gas-phase reaction SiH3(GeH3) → SiH3 + GeH3; ωB97M(2)//PBE0-D3(BJ); ΔH_diss(298 K) of the bond: 308.2 kJ mol⁻¹
reaction Ir(MeCp)(chd)* → Ir(chd)* + (MeCp)* on Ir(211), chd: 1,3-cyclohexadiene; rev-vdW-DF2 (remark: this method missed its lab check); forward activation barrier from the adsorbed reactant: 0.85 eV; apparent activation barrier, referenced to the gas-phase reactant: -4.05 eV
polar Pca2₁ phase of Hf₀.₅Zr₀.₅O₂ with 6.25 cat.% Sc and compensating vacancies on 1.56% of O sites, ε = +3% (biaxial), (001) film, Hf₁₅Zr₁₅Sc₂O₆₃ SQS supercell, uniform P reversal, spacer and polar layers trading places; r²SCAN+rVV10; VTS per cation: 35.11 Å3; calculated VBM–CBM gap (at the transition state): 3.94 eV
zinc-blende GaAs, interstitial H atom, charge 0, spin 1/2, about C3v symmetry, nucleus: As with 4 Ga at 2.44 to 2.45 Å, 8.54 Å from the atom with the most spin, mean of 3 alike; HSE06 (remark: this charge is never the stable one; the isotropic part lacks core polarization; in a test radical the isotropic part was over 25% off the all-electron value); arsenic-75 hyperfine tensor eigenvalue with the smallest absolute value: 41.0 MHz; ⁷⁵As hyperfine principal component A2 (ordered by magnitude): 41.8 MHz; arsenic-75 hyperfine tensor eigenvalue with the largest absolute value: 49.9 MHz
the aqueous cleavage of the Si-C bond of Si(CH2SiH3)F2-CH2SiH3 (a cluster model of SiC or SiCO) by HF2⁻, 3 further explicit waters, etchant at 1 mol/L, associative path; r²SCAN-D4/SMD//B3LYP-D4 (remark: this method missed its lab check; the change with temperature is unreliable); common logarithm of the transition-state theory (TST) rate per bond per second in 1 molar etchant at 80 °C: -7.3
gaseous Nb(NEt2), name: (diethylamido)niobium; binary-encounter-Bethe (BEB) theory on Hartree-Fock orbitals with an ωB97M-V threshold (remark: not checked against measurements; Hartree-Fock's electronic state may differ from DFT's); total EI cross section (50 eV): 18.6 Å²; total EI cross section (70 eV): 19.3 Å²; total EI cross section (100 eV): 18.5 Å²; total EI cross section (200 eV): 14.5 Å²; total EI cross section (500 eV): 8.40 Å²; total EI cross section (1000 eV): 5.07 Å²
single gas-phase pair of neutral Ge and Nb atoms, lowest state found, φ defined by V(r) = (Z_1Z_2e²/4πε_0r)φ(r); scalar-relativistic r²SCAN (remark: not checked against measurements); φ(r = 1.3 Å): 0.00275; φ(r = 1.4 Å): 0.00187; φ(r = 1.5 Å): 0.00124; φ(r = 1.6 Å): 0.000776; φ(r = 1.8 Å): 0.000162; φ(r = 2 Å): -0.000141
reaction of TaO(OH)₂-NHTaO(OH)₂ (a model cluster for the oxidized tantalum nitride surface) with H₂O₂ in water that breaks the Ta–N bond without O–O cleavage, explicit solvation by 3 further H2O, 1 mol dm⁻³ etchant, mechanism in which the metal first coordinates the new ligand; LC-ωPBE-D3(BJ)/SMD//B3LYP-D4 (remark: this method missed its lab check; the change with temperature is unreliable; rough, as its top isn't a saddle; the metal has fewer neighbors than in many solids, so may react far more easily than its film; the metal may hold too few waters; ωB97M-V's barriers on metals are below measured ones; forms with a further bridge, which can be much lower, were left out); common logarithm of the transition-state theory (TST) rate per bond per second in 1 molar etchant at 80 °C: 7.9